First-principles data

Crystal	System	Theory	Remark	Solute binding energy at the most stable site relative to a substitutional site in bulk NiAl, negative if bound [eV]
Cl substituting for Al at the Σ5 (210)[001] symmetric tilt grain boundary in NiAl with the CsCl structure	solute coverage of one atom per 0.73 nm²	r²SCAN	not checked against measurements	-2.09